A neutral vacancy on the O sublattice (V(O)) in Pb2Ir2O7 pyrochlore (O-rich) was studied in r2SCAN meta-GGA, where its formation energy equals 0.2 eV.